First-principles data

a-InGaZnO4 (cooling rate 3 K/ps), H on metal at interstitial H (charge -1) / LAK on r2SCAN geometries (remark: such values missed their lab check, which had only other elements; a learned potential made the glass; most sites include a lasting rearrangement of the glass; most sites probably have a lower form) / size of the quadrupole coupling C_Q of ²H (mean over 28 sites) 0.055 MHz / size of the quadrupole coupling C_Q of ²H (lowest of 28 sites) 0.029 MHz / size of the quadrupole coupling C_Q of ²H (highest of 28 sites) 0.082 MHz / scatter (1σ) of the size of the quadrupole coupling C_Q of ²H (over 28 sites) 0.017 MHz / size of the quadrupole coupling C_Q of ²H (mean over the 6 sites where it's bonded to 1 Ga and 1 Zn) 0.066 MHz / size of the quadrupole coupling C_Q of ²H (mean over the 3 sites where it's bonded to 1 In and 1 Ga) 0.060 MHz